N12 run on CoTi2Te4 (space group C2/m) finished: density of states within about 0.2 eV of the Fermi level = 0.715 states/eV per atom
PBEsol run on Zr2Ti3Ge4 (space group P21/c) finished: volume = 16.7 Å³ per atom